Simulation summary

The reaction Hf(MeCp)2Me2 → Hf(MeCp)Me2* + MeCp* (Hf(MeCp)2Me2 = dimethylbis(methylcyclopentadienyl)hafnium) at a full inhibitor layer of aniline (bound by aniline → C6H6N* + ½ H2; 2.7 per nm²) on clean W(110) (1.48 nm² cell) was studied in rev-vdW-DF2//r²SCAN+rVV10 (remark: not checked against measurements; from a constrained structure, not a true saddle; the inhibitors move aside, over an unknown barrier), where its ETS relative to the separated reactants equals 5.24 eV and its transition-state energy relative to the adsorbed state equals 5.99 eV. The reaction O-H* + HfCp(NMe2)3 → O-Hf(C5H5)(NMe2)2* + HNMe2 (HfCp(NMe2)3 = (cyclopentadienyl)tris(dimethylamido)hafnium) at a full inhibitor layer of 1,2,4-triazole (bound by triazole + OH* → C2H2N3* + H2O; 4.2 per nm²), less one molecule per cell, on OH-terminated amorphous HfO₂ (6.7 OH nm⁻²) (1.19 nm² cell) was studied in rev-vdW-DF2//r²SCAN+rVV10 (remark: not checked against measurements; a surface atom is drawn up, over an unknown barrier; from a constrained structure, not a true saddle; one patch of a glass that a learned potential made; the top may be a constrained point on the way into the layer), where its ETS relative to the separated reactants equals 0.37 eV and its shift of the transition-state energy by the inhibitor, inhibited less uninhibited surface, each at its best site equals 1.77 eV.